Computed values

r2SCAN+rVV10 gives Li adatom on a free-standing 1H-MoS2 monolayer with two neighbouring V_S2 column vacancies, top and bottom S missing in each (remark: not checked against measurements) a permeation barrier across the sheet, referenced to the landing site of 2.47 eV.
r2SCAN+rVV10 gives one Ta atom on suspended single-layer 1T-PtS2 with a closest-spaced pair of V_S, one per face (remark: not checked against measurements; may not be converged; the empty opening is metastable; a trap on the path costs more to leave) a permeation barrier across the sheet, referenced to the landing site of 0.42 eV.
HSE06+rVV10 on r2SCAN+rVV10 geometries gives Ga adatom (single atom) on defect-free freestanding graphene (remark: not checked against measurements) a permeation barrier across the sheet, referenced to the landing site of 10.50 eV.
RPBE on r2SCAN+rVV10 geometries predicts that single Ag atom on freestanding monolayer 1H-MoSe2 with one Mo and three adjacent Se atoms removed from the upper face (remark: not checked against measurements; leaving the opening costs more) has an out-of-plane diffusion barrier across the sheet from the top side, from the landing site of 0.25 eV, an activation energy for passing through the sheet from below, starting from the landing site of 0.14 eV and a through-sheet diffusion barrier from the deepest site of 0.28 eV.
r2SCAN+rVV10 gives one Au atom on free-standing graphene with a 555-777 divacancy (remark: not checked against measurements) a permeation barrier across the sheet, referenced to the landing site of 4.74 eV.
r2SCAN+rVV10 gives single Au atom on Se-deficient freestanding monolayer 1H-WSe2, one Se atom removed from the top surface (remark: not checked against measurements) an out-of-plane diffusion barrier across the sheet from the top side, from the landing site of 5.67 eV and an activation energy for passing through the sheet from below, starting from the landing site of 3.43 eV.
rev-vdW-DF2 predicts that isolated Ca atom on substrate-free 1H-TaS2 single layer with a through-thickness S divacancy, one S atom missing from each face at the same lateral site (remark: not checked against measurements; a trap on the path costs more to leave) has a permeation barrier across the sheet, referenced to the landing site of 3.12 eV.
HSE06+rVV10 on r2SCAN+rVV10 geometries predicts that a single Fe atom on freestanding graphene with a double vacancy (remark: not checked against measurements; may not be converged; leaving the opening costs more) has a permeation barrier across the sheet, referenced to the landing site of 0.06 eV.
r2SCAN+rVV10 gives single Cr atom on freestanding 1T-TiS2 monolayer with one S vacancy in the top S layer (remark: not checked against measurements; assumes that the spin changes freely) an out-of-plane diffusion barrier across the sheet from the top side, from the landing site of 1.46 eV and an activation energy for passing through the sheet from below, starting from the landing site of 1.92 eV.
HSE06+rVV10 on r2SCAN+rVV10 geometries gives one Cr atom on free-standing pristine monolayer GaS (remark: not checked against measurements) a permeation barrier across the sheet, referenced to the landing site of 1.27 eV and a through-sheet diffusion barrier from the deepest site of 1.13 eV.
RPBE on r2SCAN+rVV10 geometries predicts that single Sn atom on S-deficient freestanding monolayer 1H-MoS2, one S atom removed from the top surface (remark: not checked against measurements; assumes that the spin changes freely) has an out-of-plane diffusion barrier across the sheet from the top side, from the landing site of 7.17 eV and an activation energy for passing through the sheet from below, starting from the landing site of 5.48 eV.
RPBE on r2SCAN+rVV10 geometries gives one Pd atom on free-standing monolayer 1H-MoTe2 with one Te vacancy in the upper face (remark: not checked against measurements) an out-of-plane diffusion barrier across the sheet from the top side, from the landing site of 3.17 eV and an activation energy for passing through the sheet from below, starting from the landing site of 1.40 eV.
RPBE on r2SCAN+rVV10 geometries gives isolated Zr atom on a suspended pristine GaS monolayer (remark: not checked against measurements; the atom pulls one of the sheet's from its place; a trap on the path costs more to leave; assumes that the spin changes freely) a permeation barrier across the sheet, referenced to the landing site of 1.15 eV.
r2SCAN+rVV10 predicts that one Pt adatom on freestanding intact graphene with the in-plane lattice expanded by 2% biaxially (remark: not checked against measurements; assumes that the spin changes freely) has a permeation barrier across the sheet, referenced to the landing site of 8.76 eV.
HSE06+rVV10 on r2SCAN+rVV10 geometries predicts that Nb adatom on a free-standing 1H-MoS2 monolayer with two neighbouring V_S2 column vacancies, top and bottom S missing in each (remark: not checked against measurements; a trap on the path costs more to leave; leaving the opening costs more) has a permeation barrier across the sheet, referenced to the landing site of 2.11 eV.
RPBE on r2SCAN+rVV10 geometries predicts that one Rh atom on suspended single-layer 1T-HfSe2 with a closest-spaced pair of V_Se, one per face (remark: not checked against measurements; the empty opening is metastable; assumes that the spin changes freely; leaving the opening costs more) has a permeation barrier across the sheet, referenced to the landing site of 1.33 eV.